{"compound": "bare InP(110)", "system": "surface In atom (bonded to 3 P, and to N of the adsorbate; 0.3 Å below the adsorbate-free surface's top heavy atom) beside intact adsorbed SiMe3(NHSiMe3), coverage 0.68 per nm²", "method": "r2SCAN ΔSCF on r2SCAN+rVV10 geometries", "remark": "its lab check passed, but had no case like this", "core-level In 3d5/2 binding-energy shift (relative to the substrate's own line) [eV]": 0.14, "initial-state part of the In 3d5/2 shift (relative to the substrate's own line) [eV]": -0.06, "final-state (screening) part of the In 3d5/2 shift (relative to the substrate's own line) [eV]": 0.20}
{"compound": "In₂O₃(111) (bixbyite, clean surface)", "system": "surface In atom (bonded to 5 O, and to Cl of the adsorbate; 0.9 Å below the adsorbate-free surface's top heavy atom; one of 2 alike) beside reacted BCl3 (split into BCl2 (on O) and Cl (on In)), adsorbed at a surface density of 0.56 × 10¹⁴ per cm²", "method": "PBEsol ΔSCF on r2SCAN+rVV10 geometries", "remark": "its lab check passed, but had no case like this; other products may be lower", "core-level In 3d5/2 binding-energy shift (relative to the substrate's own line) [eV]": 0.28}